Computed values

At the r2SCAN meta-GGA level, a dilute Ru impurity in tetragonal dichromium boride shows an E_sol(Ru) of 0.03 eV, a dissolution energy of ruthenium at saturation of 0.03 eV and a Ru solute misfit volume ΔV of 2.7 Å^3.